Task: estimate the HSE06 ΔSCF on r2SCAN+rVV10 geometries result for a C atom (bonded to H, O and 2 C) of intact adsorbed AlMe2(OiPr) on HfO₂ (amorphous, 6.7 surface OH per nm²) (coverage 0.84 per nm²) (remark: not checked against measurements; one small patch, and a learned potential made the glass).
Answer: C 1s binding energy shift relative to C bonded to H, O and 2 C in gas-phase AlMe2(OiPr) -1.08 eV

Q: What does RPBE ΔSCF on r2SCAN+rVV10 geometries give for a C atom (bonded to 2 F and C, and to Ru of the surface; C-F 1.35 to 1.36 Å, C-C 1.44 Å, C-surface Ru 2.07 Å) of intact adsorbed hexafluorobutadiene on Ru(0001) (clean surface) (coverage 0.99 per nm²) (remark: not checked against measurements)?
A: The E_B(C 1s) + Φ(adsorbate-free surface) − E_B(C 1s, C bonded to 2 F and C in C₄F₆ gas) is -3.14 eV.

Q: What does PBEsol ΔSCF on r2SCAN+rVV10 geometries give for a C atom (in C4H13N2Zr; bonded to 3 H and N; C-N 1.45 Å; one of 3 alike) of the adsorbed product of the step O-Zr(NMe2)3* → O-ZrH(NMe2)2* + MeN=CH2 (earlier: Zr(NMe2)4 binds at O-H and loses NMe2 as HNMe2) on silanol-terminated SiO₂ (α-cristobalite, (101) face) with 4.9 single ≡Si–OH sites per nm² (coverage 0.61 per nm²) (remark: not checked against measurements; the product may have lower forms)?
A: The C 1s binding energy shift with respect to C bound to 3 H and one N in gas-phase TDMAZr is -0.08 eV.

Q: What does r2SCAN ΔSCF on r2SCAN+rVV10 geometries give for a C atom (bonded to 2 H and 2 C; C-C 1.48 to 1.52 Å) of intact adsorbed butanal on Al₂O₃ (amorphous, 7.2 surface OH per nm²) (coverage 0.90 per nm²) (remark: not checked against measurements; one small patch, and a learned potential made the glass; the surface is metastable, as it has a lower form; less sure, as electrons probably drifted into a level that the hole pulls down)?
A: The core-level C 1s binding-energy shift (relative to C bonded to 2 H and 2 C in gaseous butanal, 1.50 and 1.52 Å from its heavy neighbours) is 0.17 eV and the final-state (screening) part of the C 1s shift (relative to C bonded to 2 H and 2 C in gaseous butanal, 1.50 and 1.52 Å from its heavy neighbours) is -0.85 eV.

Q: What does r2SCAN ΔSCF on r2SCAN+rVV10 geometries give for a C atom (in C10H14IrO4; bonded to H and 2 C; one of 2 alike) of the adsorbed product of the step Si-H* + Ir(acac)3 → Si-Ir(acac)2* + Hacac on H/Si(100)-(2×1) (1 ML, one H per dimer atom) (coverage 0.85 per nm²) (remark: not checked against measurements; the product may have lower forms)?
A: The core-level C 1s binding-energy shift (relative to C bonded to H and 2 C in gaseous Ir(acac)3) is -0.13 eV, the initial-state part of the C 1s shift (relative to C bonded to H and 2 C in gaseous Ir(acac)3) is 1.05 eV and the final-state (screening) part of the C 1s shift (relative to C bonded to H and 2 C in gaseous Ir(acac)3) is -1.18 eV.